Simulation summary

With DFT-PBEsol, we obtain for a C54 TiSi2(010) slab (d_slab = 4.1 Å) a work function of 4.45 eV. When TiSi2 (Fddd) is measured, the work function is 3.95 eV.
With DFT-PBEsol, we obtain for a NaCl-type ScC(001) slab (d_slab = 13.9 Å) a work function of 4.38 eV.